First-principles data

At the GGA-PBE level, PdNiSi2 (Pmm2) (-0.75% uniaxial strain along [001]) (remark: doubtful) shows a volume of 13.1 Å³/atom. According to GGA-PBEsol, TaNb5N6 (C2/m) (+1% biaxial strain in the (001) plane) (remark: doubtful) has an energy relative to the unstrained cell of 4.181 meV/atom.